compound & space group & method & result \\
\hline
ordered SiS0.5Se1.5 & Cm, No. 8 & vdW-DF2 & energy of formation -0.43 eV per atom \\
Cl6 Cs2 S1 & Fm-3m, No. 225 & DFT (PBEsol) & volume 29.1 Å³ per atom \\